Computed values

1. Tm2Si2O7 (C2/m): HSE06 hybrid DFT (remark: 4f moments left out) magnetic moment per atom 0.00 μB per atom
2. FeRh2Se4 (C2/m): r2SCAN+rVV10 magnetic moment per atom 0.00 μB per atom
3. Ti$_{6}$AlC$_{4}$ (titanium aluminum carbide) (No. 51): r2SCAN meta-GGA magnetic moment per atom 0.00 μB per atom
4. η-Nb$_{3}$Fe$_{3}$N: r2SCAN+rVV10 magnetic moment per atom 1.00 μB per atom
5. L12 Ni3Sn (Pm-3m): r2SCAN meta-GGA magnetic moment per atom 0.00 μB per atom
6. chalcopyrite zinc tin phosphide (No. 122): r2SCAN meta-GGA magnetic moment per atom 0.00 μB per atom
7. Mn$_{4}$Co$_{8}$Ga$_{3}$Si (manganese cobalt gallium silicide) (No. 166): r2SCAN meta-GGA (remark: the magnetic order is undecided) magnetic moment per atom 1.11 μB per atom
8. GdMgGa intermetallic (No. 189): r2SCAN meta-GGA (remark: the magnetic order is undecided) magnetic moment per atom 0.00 μB per atom